* Mg2InSbO6 in No. 146, (0001) slab: DFT-r2SCAN surface energy γ 1.44 J m⁻²
* Mn5As4 in Cmc21, (010) surface: DFT-r2SCAN surface energy γ 0.81 J m⁻²
* ordered In0.5Al0.5Se in No. 140, (1 1 0) slab: DFT-r2SCAN surface energy γ 0.17 J m⁻²
* Ca6Bi3O in No. 9, (1 1 0) slab: r²SCAN+rVV10 surface energy γ 0.60 J m⁻²
* Sr3Nb2O8 in No. 148, (11-23) slab: r²SCAN+rVV10 surface energy γ 0.84 J m⁻²
* Y3CoO6 in No. 148, (21-34) slab, spin-unpolarized: DFT-r2SCAN surface energy γ 1.37 J m⁻²
* Al2GeTe in No. 122, (1 1 0) slab: r²SCAN+rVV10 surface energy γ 0.79 J m⁻²
* Ag2ZnSiS4 in Pc, (032) surface: DFT-r2SCAN (remark: perhaps lowered by a distortion) surface energy γ 0.36 J m⁻²
* chalcopyrite AgInTe2, (1 0 1) slab: DFT-r2SCAN surface energy γ 0.30 J m⁻²
* C4N6 in No. 64, (1 0 1) slab: DFT-r2SCAN surface energy γ 0.07 J m⁻²
* Zr2AsTe in No. 160, (0001) slab: DFT-r2SCAN surface energy γ 0.85 J m⁻²
* Tb2RhIr in No. 225, (1 1 0) slab: DFT-r2SCAN surface energy γ 1.45 J m⁻²
* Cd2ZrO4 in No. 12, (1 0 0) slab: DFT-r2SCAN surface energy γ 0.67 J m⁻²
* spinel CdCr2O4 in No. 227, (2 1 1) slab: r²SCAN+U (remark: may be polar) surface energy γ 1.92 J m⁻²
* Rb3SbSe4 in Pnma, (001) surface: r²SCAN+rVV10 surface energy γ 0.27 J m⁻²
* Cu2CdSnTe3Se in Cm, (001) surface: r²SCAN+rVV10 (remark: may be polar) surface energy γ 0.68 J m⁻²
* ZnAu2O4 in I41/amd, (001) surface: r²SCAN+U (remark: may be polar) surface energy γ 0.81 J m⁻²
* Ag3Bi4O12 in No. 204, (1 0 0) slab: r²SCAN+rVV10 surface energy γ 0.93 J m⁻²
* cubic antiperovskite K3AuO, (3 1 0) slab: DFT-r2SCAN surface energy γ 0.33 J m⁻²
* Mg3Ag2Ga9 in Immm, (101) surface: DFT-r2SCAN surface energy γ 0.73 J m⁻²
* HfTiO4 in P21212, (011) surface: DFT-r2SCAN (remark: perhaps lowered by a distortion) surface energy γ 1.25 J m⁻²
* Ag2Au3Zn3 in No. 71, (1 1 0) slab: DFT-r2SCAN (remark: perhaps lowered by a distortion) surface energy γ 0.98 J m⁻²
* Mg3OsO6 in No. 148, (01-12) slab: DFT-r2SCAN surface energy γ 1.15 J m⁻²
* Fe2Co3Al in Cmmm, (131) surface: DFT-r2SCAN surface energy γ 2.61 J m⁻²